First-principles data

monoclinic (P21/c) HfO2 with Pb on 3.12% of the cation sites and compensating vacancies on 1.56% of the O sites, stress-free, one quasi-random Hf31PbO63 cell by r2SCAN+rVV10 → mean Bader charge of Pb 1.37 e, mean Bader charge of Hf 2.72 e, mean Bader charge of O -1.36 e
HfO₂ with the monoclinic P21/c structure, Pb acceptors on 6.25% of the cation sublattice, O-site vacancies (3.12%) providing charge compensation, stress-free, one quasi-random Hf30Pb2O62 cell by r2SCAN+rVV10 → mean Bader charge of Pb 1.34 e, mean Bader charge of Hf 2.71 e, mean Bader charge of O -1.36 e